Crystal; Symmetry; Case; Theory; Remark; Result
Ta1 Zn8; #139; -; PBEsol; -; bulk modulus K 115 GPa
Au1 Pt1 W1; #129; -; vdW-DF-cx; -; electronic density of states near the Fermi level (within about 0.2 eV) 0.436 states/eV per atom
ordered Pb2SnSTe0.5Se1.5; #38; -; r²SCAN; -; hole effective mass m_h* harmonically averaged over directions 0.361 mₑ
Cu2 Fe1 Pt1; #119; -; PBEsol; without LO-TO splitting; ω_max(Γ) 248 1/cm
Ti1 W1; #146; -; r²SCAN; -; "unit cell dimension a 7.165 Å; unit-cell edge length c 8.778 Å"
wolframite-type ScTaO4; #13; -; PBEsol; -; mean atomic volume 11.6 Å^3/atom
Al3 As3 B5 P5; #156; selenium atom occupying a phosphorus lattice site (SeP) (site 1 of 5), 1 in 15; r²SCAN; doubtful: the cells may differ in a second way, such as a distortion that only some of them made, so their differences needn't come from the stated change; ΔE_sub 1.40 eV
Hf1 O6 Si1 Sn2; #146; free-standing 2D crystal, 2 layers; rMS-RPBEl; -; calculated E_gap 2.68 eV
Pt1 Se4 Sn1; -; free-standing 2D crystal; r²SCAN; -; "unit cell dimension a 3.773 Å; b 6.521 Å; distance between the outermost atomic planes 2.999 Å"
tetragonal Cu2CdGeSe4; -; molybdenum atom occupying a germanium lattice site (MoGe), 1 in 5; r²SCAN+D3(BJ)-ATM; -; "net spin magnetisation per cell 2 μ_B; largest atomic spin magnetic moment 1.428 μ_B"
Ag9 Cu1 (110) surface; #83; 18.0 Å film; HSE06; doubtful: it includes the strain energy of another functional's geometry; specific surface energy 0.99 J m-2
Br2 Cl4 Cs2 Te1 (100) surface; #139; 7.5 Å film; r²SCAN; -; calculated E_gap 2.87 eV
Ir3 Ru1 (110) surface; #123; 9.5 Å film; PBEsol; -; workfunction 5.47 eV
Hf6 Hg1 Pb2; #189; -; PBEsol; -; electronic density of states near the Fermi level (within about 0.4 eV) 0.739 states/eV per atom
Sc1 Si1 Sm1; #139; -; HSE06; -; "electronic density of states near the Fermi level (within about 0.2 eV) 0.260 states/eV per atom; electron spin polarization in an energy window around E_F 56.34 %; largest atomic spin magnetic moment 5.832 μ_B"
Br1 Cs1; -; film, in (10-10) orientation,, about 13 Å thick, with Tl for the outermost Cs; PBEsol; -; "average nearest-neighbor distance 3.409 Å; distance between the outermost atomic planes 10.09 Å; first-neighbor distance from a substitutional site to the film's host atoms 3.268 Å"
LiCuAg2Cl4; I-42m; -; r²SCAN0; -; calculated E_gap 3.62 eV
In2 P2 Sr1 (11-20) surface; #166; 4.1 Å film; HSE06; -; calculated min. direct gap 1.666 eV
Ba2 Hf1 S2 Se2 (100) surface; #139; 12.3 Å film; BEEF-vdW; -; E_vac − E_VBM 4.65 eV
ordered BaS0.25Se0.75; #47; -; TASK; -; "calculated maximum gap around the Fermi energy 3.455 eV; calculated E_gap (HOMO-LUMO) 3.455 eV"
Ti3CoPd2; P4/mmm; neutral Co vacancy, 24-atom cell, from the pure elements; MACE-MPA-0 (machine-learned potential); -; formation energy E_f 1.83 eV
Be1 Te2 Zn1 (11-20) surface; #156; 8.2 Å film; PBEsol; -; E_vac − E_VBM 5.40 eV
SrAuCuGe2; I-4m2; (100) surface, 10.9 Å film; PBEsol+SOC; -; calculated E_gap 0.00 eV
A15 Cr3Pt; Pm-3n; Sn substituting for Pt, 1 in 8; MACE-MPA-0 (machine-learned potential); -; ΔE_sub 1.32 eV
Ge1 Ni1 Sn2 Sr1; #107; neutral germanium monovacancy (VGe), 25-atom cell, from the pure elements; AM05; doubtful: it includes the strain energy of another functional's geometry; formation energy E_f 1.61 eV
Ag2 Ru1 Sc3; -; film, in (110) orientation,, about 9 Å thick (on the ordered crystal's own axes), with Mg for the outermost Ag; r²SCAN; -; workfunction 4.20 eV
Al1 Au1 Cu14; #38; neutral gold-on-copper antisite (AuCu) (site 2 of 7), 48-atom cell, from the pure elements; PET-OMat-S (machine-learned potential); -; formation energy E_f -0.04 eV
Fe1 Se1 Te1; #10; bromine atom occupying a selenium lattice site (BrSe), 1 in 8; HSEsol; -; "net spin magnetisation per cell 1 μ_B; largest atomic spin magnetic moment 0.484 μ_B"
Cu1 Ga2 V1; #123; -; LDA; -; electronic density of states near the Fermi level (within about 0.4 eV) 0.457 states/eV per atom
Nb4NiGa; P4/mcc; neutral Ga vacancy, 24-atom cell; HSE06; -; electronic density of states near the Fermi level (within about 0.4 eV) 0.710 states/eV per atom
TaNbSnO6; Cm; -; HSE06; -; formation energy from the elements -2.49 eV atom⁻¹
Nb3TiC2Ge2; P3m1; (11-20) surface, 4.7 Å film; SevenNet-l3i5 (machine-learned potential); -; specific surface energy 2.07 J m-2